Calculations on an O atom (bonded to 1 In, 1 Ga and 1 Zn at 1.85 to 2.22 Å) in amorphous InGaZnO₄ generated with a cooling rate of 3 K/ps (pristine, quenched model 5) with HSE06 on r²SCAN geometries (remark: such values missed their lab check; a learned potential made the glass) yield a C_Q(¹⁷O) of 3.82 MHz. With PBE0-D3(BJ)//ωB97X-D3(BJ), we obtain for the reactant-side complex on the gas-phase pathway from HfCl₄ + Si(NH₂)(OSiH₃)₃ to Hf(NHSi(OSiH₃)₃)Cl₃ + HCl (singlet; second reactant: a molecular model of an amino group on oxide; surface modeled: silicon oxynitride) (remark: not checked against measurements) a ΔH_298 with respect to the isolated reactants of -117.2 kJ/mol. With PBEsol, we obtain for random substitution of vanadium by silicon in cubic trivanadium silicide (V₃Si) (Pm3̄n) (8% of V sites, equivalent to 6.2 per 100 total lattice sites) an RMS atomic displacement from lattice sites of 0.07 Å and a largest principal strain against the perfect crystal at equal volume (in any cell, uncertain by up to 2 points) of 0.4 %. With PBEsol ΔSCF on r²SCAN+rVV10 geometries, we obtain for amorphous Al2O3 with 7.2 F per nm² (remark: its lab check passed, but had no case like this; one small patch, and a learned potential made the glass; the surface is metastable, as it has a lower form) an interior O 1s BE (depth ≈ 5 Å, vs. E_vac, one-point calibration to experiment) of 537.74 eV. With CCSD(T) with measured sublimation enthalpies and rev-vdW-DF2's formation energy of the solid, we obtain for the reaction Pt(CH3)2(cod)(g) + 1/3 Si3H8(g) → PtSi(s) + 5 C2H2(g) + 16/3 H2(g) (cod: 1,5-cyclooctadiene) a 298 K reaction enthalpy of 8.91 eV. With rev-vdW-DF2, we obtain for HNEt2 adsorbed on Ru(0001), with a quarter layer of O in hcp hollows (2×2) (adsorbed as the whole molecule, 0.99 per square nanometre) (remark: not checked against measurements) an E_slab+ads − E_slab − E_ads,free of -1.45 eV. Calculations on gaseous HfCl3(OiPr) with PBE0-D3(BJ) yield a total dipole moment of 3.66 D, a HOMO energy level of -8.93 eV, a computed H-L gap of 7.72 eV, a zero-point correction of 266.9 kJ/mol, a standard absolute molar entropy, 298 K of 484 J/(mol K) and a wavenumber of the strongest IR-active mode in the harmonic approximation of 1200 1/cm. Calculations on EtSH/Ir(111) (clean surface) (adsorbed as the whole molecule, 0.98 per square nanometre) with r²SCAN+rVV10 yield a deformation energy of the substrate of 0.12 eV, an adsorbate contribution to the deformation energy of 0.05 eV, an interaction energy between the distorted adsorbate and distorted surface of -1.87 eV and an adsorption energy contribution from nonlocal vdW correlation of -0.43 eV. With transition-state theory on optB88-vdW//r²SCAN+rVV10, we obtain for (cyclopentadienyl)tris(dimethylamido)hafnium adsorbed on a full inhibitor layer of hexafluoroacetylacetone (enol) (bound by Hhfac → C5HO2F6* + ½ H2; 2.0 per nm²) on W (110), bare (1.48 nm² periodic slab model) (remark: not checked against measurements; with estimated vibrations) an Arrhenius activation energy of molecular desorption at 250 °C of 1.06 eV, a log10 of the rate coefficient for molecular desorption in s⁻¹ at 150 °C of 6.5, a log10 of the rate coefficient for molecular desorption in s⁻¹ at 250 °C of 8.9 and a log10 of the rate coefficient for molecular desorption in s⁻¹ at 350 °C of 10.5. Calculations on Si-O acid hydrolysis of Si(NH₂)₃-OSiH₃ (SiON cluster model) by H₃O⁺(aq) (with 3 extra explicit water molecules and 1 M etchant, via an associative route) with PBE0-D3(BJ)/SMD//B3LYP-D4 (remark: this method missed its lab check) yield a ΔG(separated reactants → adduct IM3) at 25 °C of -108.4 kJ/mol, a ΔG(isolated reactants → TS4 with 2 H transfers) at 25 °C of -15.2 kJ/mol, a Gibbs free energy of the fourth intermediate (adduct) relative to the separated reactants at 25 °C of -10.7 kJ/mol, a ΔG(TS5, Si-O breaking) at 25 °C relative to separated reactants of -6.1 kJ/mol and a relative Gibbs energy of the post-reaction complex (25 °C, separated reactants as zero) of -74.4 kJ/mol. Calculations on an extra Mo atom in amorphous SiO2 (charge +1, Fermi level at mid-gap, mean over cells' lowest sites) with r2SCAN (remark: not checked against measurements; a learned potential made the glass) yield a formation energy with μ_Mo = E(bulk Mo) of 4.17 eV and an E_sol (ref. free Mo atom) of -1.44 eV. With ωB97M-V/SMD//B3LYP-D4, we obtain for the third transition state in the aqueous cleavage of the Si-O bond of Si(OH)2-O in the ring Si(OH)2O(SiH2O)4 (a cluster model of SiO2) by water (3 further explicit waters, in pure water, associative path; at this point: H transfer) a Si(central)–O(leaving) Wiberg index of 0.41, an IAO atomic charge at the Si centre of 1.86 e and a net atomic charge of the leaving O from IAO population analysis of -0.90 e.